DFT results

P for Si in plane 2 (site 2, with 1 Ti and 4 Si as neighbours) at a contact of amorphous Ti0.50Si0.50 on Si, sample 26 / HSE06 + spin-orbit coupling / segregation energy from the bulk: -0.55 eV / shift of the electron barrier: -0.110 eV
Si diffusion via Si⁰-Si³⁺-O in SiO2/Si(110) interface model D (entry 18, d(Si-Si) = 2.36 Å, ∠Si-O-Si = 129°) / HSE06 (CP2K, on relaxed structures) / migration barrier: 1.60 eV
(10-12) grain boundary in ruthenium doped interstitially with carbon at position 1 / r2SCAN / segregation energy per defect: -0.27 eV / boundary energy: 0.75 J/m² / excess volume: 0.449 Å / specific resistance: 0.723 fΩ m²
O hop in a-SiO2 with one O vacancy (path O–V–CH2, V on the Si⁴⁺ site, CH2 on the O site, around site 58, θ(Si–O–Si) = 127°, 158°) / PET-MAD (a learned potential) / migration barrier: 0.13 eV
substitutional Sn on Ge site 3, coordinated by 1 Ni, 1 Ge and 2 Si, in atomic layer 1 of the Si0.5Ge0.5/amorphous Ni0.50(Si,Ge)0.50 interface (sample 2) / r²SCAN (VASP, unrelaxed, k points: 2, spin orbit: False) / segregation energy from the bulk: -0.25 eV / shift of the electron barrier: 0.005 eV
Ge hopping along Si²⁺-O-Si⁴⁺ at a Si(110)/SiO2 interface, model D (across 26: Si-O-Si 156°) / HSE06 / formation energy relative to the atom in crystalline Si: 3.33 eV
lithium diffusion via the O–Si⁴⁺–O path around site 28 (∠Si–O–Si = 153° and 134°) in model B of the -1.5%-strained Si(001)/SiO2 interface / HSE06 (VASP, on a learned potential's structure, mesh: 2) / formation energy relative to the atom in crystalline Si: -0.69 eV
Si(0)-Si(III)-O hop of Ga at a rough interface between (001)-oriented silicon and SiO2 (entry 1, 2.35 Å Si-Si bond, 115° Si-O-Si angle, system charge +1) / HSE06 / migration barrier: 1.27 eV
Mo Σ3(111) with O_i at GB site 2 / r2SCAN / segregation energy per defect: -2.49 eV / boundary energy: -0.25 J/m² / excess volume: 0.465 Å
F3Si-OSiF splitting off SiO / CCSD(T) at the basis limit / barrier: 1.841 eV / reaction energy: 1.810 eV
a-Co0.50Si0.50/Si interface model 4 with Sb_Si in plane 2 (site 1, 4 Si in the first shell) / r2SCAN / volume added by the dopant: 7.54 Å³ / energy left once the dopant is taken out: -0.022 eV / volume change left once the dopant is taken out, in size: 0.62 Å³
σ-bond insertion of Al(CH3) into ClH2Si–Cl / ωB97M-V (Psi4, def2-TZVPD) / insertion barrier: 26.34 kJ/mol
Σ3(112) grain boundary in W with F at interstitial site 1, Si at interstitial site 3 and substitutional P at the compressed site, in a 3-fold supercell / r²SCAN (our DFT code, on a learned potential's structure, mesh ang: 32) / segregation energy per defect: -0.16 eV
substitutional Sb on Si site 1 (3 Ge and 1 Si neighbors) in layer 3 of the a-Ti0.50(Si,Ge)0.50/Si0.5Ge0.5 interface (sample 7) / HSE06 + spin-orbit coupling / segregation energy from the bulk: -0.58 eV / shift of the electron barrier: -0.973 eV
chemisorbed oxygen on Ru(0001) dosed at 200 K with 30 L of O2 / kinetic Monte Carlo on PET-MAD (a learned potential) / oxygen coverage: 0.90 ML
S for Ge in plane 3 (site 3, with 3 Ge and 1 Si as neighbours) at a contact of amorphous Ti0.62(Si,Ge)0.38 on Si0.5Ge0.5, sample 4 / r²SCAN (our DFT code, on VASP's structure) / segregation energy from the bulk: -1.12 eV / shift of the electron barrier: -0.409 eV